Calculated properties

a bilayer of GaSe-type In2SeTe (Te-In-In-Se from the bottom) on GaSe-type In2SeTe (Se-In-In-Te from the bottom) sliding from AbbA BccB to AbbA CaaC stacking, sites lettered from the bottom, anions in capitals
functional: LDA
remark: the same calculation in r2SCAN+rVV10 missed its lab check
width of a shear domain wall (Frenkel-Kontorova model): 3.12 nm

a bilayer of BiTeBr (Br-Bi-Te from the bottom) on BiTeBr (Te-Bi-Br from the bottom) sliding from AbC AcB to AbC BaC stacking, sites lettered from the bottom, anions in capitals
functional: optB86b-vdW
remark: the same calculation in r2SCAN+rVV10 missed its lab check; sensitive to the choice of valence shells
width of a shear domain wall (Frenkel-Kontorova model): 2.88 nm

bilayer WSSe along the AbA BcB → AbA CaC sliding path (bottom layer Se-W-S, top layer S-W-Se, read upward), biaxial strain ε = +2%, site order: bottom to top, uppercase = anion
functional: LDA
remark: the same calculation in r2SCAN+rVV10 missed its lab check
width of a shear domain wall (Frenkel-Kontorova model): 3.53 nm

parallel MoSi₂N₄ bilayer sliding from AbBcBbA BcCaCcB to AbBcBbA CaAbAaC stacking, at 8 GPa vertical pressure, sites listed from the bottom up, capitals for anions
functional: rev-vdW-DF2
remark: the same calculation in r2SCAN+rVV10 missed its lab check
width of a shear domain wall (Frenkel-Kontorova model): 4.02 nm